Simulation summary

According to DFT (r2SCAN), C on P's site next to Se on P's site in zinc-blende InP in F-43m (charge 0, atom: Se with 4 In at 2.71 to 2.80 Å, part of the defect) has a Se Bader charge q (ground state) of -0.78 e. According to DFT (r2SCAN), an aluminum dopant on a zinc site (Al_Zn) in Se1 Zn1 (charge +1) has a mean Bader charge per atom for 4 Se atoms lying 2.4 Å from the defect center of -1.06 e and a mean Bader charge per atom for 11 Zn atoms lying 4.0 Å from the defect center of 0.80 e.